First-principles data

| formula | space group | system | theory | remark | result |
|---|---|---|---|---|---|
| Ru6CoCuAl8 | #123 | Fe at the Co position (Fe(Co)), 1 of 4 replaced | DFT-r2SCAN | doubtful | M_tot per cell 6.39 μB |
| La2YNi2B2N3 | I4/mmm | - | MACE-MPA-0 (machine-learned potential) | - | K0 125 GPa |
| La8Sb2SeS5 | Fmmm | - | DFT-r2SCAN | - | atomic volume 28.4 Å^3/atom |
| HfTiMoNi | - | (110) film, about 9 Å thick, with Pt for the outermost Ni | mTASK | - | electron work function 3.98 eV |
| TaMo2 | I4/mmm | Fe substituting for Mo, 1 in 18 | DFT-PBEsol | - | energy of substitution 0.96 eV |
| Mn2CoAl | F-43m | Li substituting for Co, 1 in 8 | DFT-r2SCAN | - | a 5.960 angstrom; avg. dopant–NN distance (8 neighbors) 2.645 angstrom; ΔV_atom/V_atom 2.644 % |
| Ag2Cu7Al3 | #44 | (010) face, 11.1 Å thin film | DFT-r2SCAN | doubtful | near-Fermi-level density of states (DOS, window half-width ≈ 0.2 eV) 0.282 states/eV per atom |
| La3Pd3PtGa4 | #44 | - | DFT-HSE06 | - | near-Fermi-level density of states (DOS, window half-width ≈ 0.4 eV) 0.588 states/eV per atom; ΔE_mix vs. Immm La3Pd4Ga4 and Immm La3Pt4Ga4 7.255 meV atom⁻¹ |
| Ca2AsH | #63 | neutral Ca vacancy defect (Vac(Ca)) (8-fold site), 32-site supercell, all Δμ = 0 relative to the elemental phases | PBEsol+D3(BJ) | doubtful: it includes the strain energy of another functional's geometry | energy of formation 4.63 eV |
| SrIrZnSn | #160 | - | DFT-PBEsol | - | frequency of the lowest Γ-point optical mode (negative values denote imaginary frequencies) 86.28 cm^-1 |
| IrRh2Pt | P4/mmm | (110) surface, 9.6 Å film | DFT-PBEsol | - | near-Fermi-level density of states (DOS, window half-width ≈ 0.2 eV) 1.402 states/eV per atom |
| Ta4Nb3C7 | #166 | - | MACE-MPA-0 (machine-learned potential) | - | elastic tensor component C44 230.8 GPa; ν_VRH 0.267 |